the aqueous cleavage of the Si-O bond of Si(OH)2-O in the ring Si(OH)2O(SiH2O)3 (a cluster model of SiO2) by two HF (3 further explicit waters, etchant at 1 mol/L, its parts already together, associative path) was studied in ωB97M-V/SMD//B3LYP-D4 (remark: this method missed its lab check), where its E_el(product complex) − E_el(separated reactants) equals -50.0 kJ mol⁻¹.